First-principles data

According to r2SCAN+SOC, VPt in P4/mmm (remark: doubtful: it includes the strain energy of another functional's geometry) has a formation energy of -0.60 eV atom⁻¹.
At the MACE-MPA-0 (machine-learned potential) level, orthorhombic AlFe3Mn4 in Immm shows a formation energy of -0.06 eV atom⁻¹.
According to r²SCAN, BaZnGa2Ge in I-4m2 has a formation energy of -0.41 eV atom⁻¹.
At the MS-PBEl level, Lu3Fe2Co6Ni in R-3m (remark: doubtful: it includes the strain energy of another functional's geometry) shows a formation energy of -0.23 eV atom⁻¹.
At the PET-MAD-S 1.6 (machine-learned potential) level, trigonal As3TeS2 in P-3m1 (remark: doubtful: it includes the strain energy of another functional's geometry) shows a formation energy of -0.01 eV atom⁻¹.
According to r²SCAN, Ga2Al4N3P3 in P3m1 has a formation energy of -0.70 eV atom⁻¹.
According to PBEsol, triclinic Sn2Au4Ba2SeS5Te2 in P1 has a formation energy of -0.66 eV atom⁻¹.
According to PBEsol, tetragonal CoNaC4O4 in I-4m2 has a formation energy of -0.76 eV atom⁻¹.
At the r2SCAN+D3(BJ)-ATM level, monoclinic Al5GaIn2N8 in Cm (remark: doubtful: it includes the strain energy of another functional's geometry) shows a formation energy of -1.09 eV atom⁻¹.
According to PET-OMat-S (machine-learned potential), monoclinic RhFeSrAs2 in C2 has a formation energy of -0.68 eV atom⁻¹.
At the PBEsol level, WTi2Mo2C5 in R3m shows a formation energy of -0.35 eV atom⁻¹.
According to RPA@r2SCAN, rock-salt SnTe has a formation energy of -0.26 eV atom⁻¹. Measurements on it find a formation enthalpy of -60.67 kJ/mol, or -0.3144 eV/atom.
According to MACE-MPA-0 (machine-learned potential), tetragonal MnNi3Lu2Ge4 in P-4m2 has a formation energy of -0.60 eV atom⁻¹.
At the MACE-MPA-0 (machine-learned potential) level, tetragonal Cu2ScO4 in I41/a shows a formation energy of -1.74 eV atom⁻¹.
At the rev-vdW-DF2 level, monoclinic PtHf2Se4Te2 in Cm shows a formation energy of -0.86 eV atom⁻¹.
According to PBEsol, cubic InCuAgY in F-43m has a formation energy of -0.36 eV atom⁻¹.
At the MS1 level, trigonal ZnAuLaAs2 in P3m1 (remark: doubtful: it includes the strain energy of another functional's geometry) shows a formation energy of -0.75 eV atom⁻¹.
According to PBEsol, cubic NiLa3O in Pm-3m has a formation energy of -1.02 eV atom⁻¹.
At the HSE06 level, Hg3Cd3SSe5 in P3m1 shows a formation energy of -0.51 eV atom⁻¹.
According to r2SCAN+rVV10, cubic CO2 in Fm-3m has a formation energy of 2.33 eV atom⁻¹.
According to MACE-MPA-0 (machine-learned potential), tetragonal AuBaGe3 in I4mm has a formation energy of -0.45 eV atom⁻¹.
According to rMS-RPBEl, cubic HgZnRb2F6 in Fm-3m has a formation energy of -2.07 eV atom⁻¹.
At the HSE06 level, cubic Cu7Ag in Fm-3m (remark: doubtful: it includes the strain energy of another functional's geometry) shows a formation energy of 0.06 eV atom⁻¹.
At the HSE06 level, orthorhombic Ag3Pt3Ru2 in Pmm2 (remark: doubtful: it includes the strain energy of another functional's geometry) shows a formation energy of 0.21 eV atom⁻¹.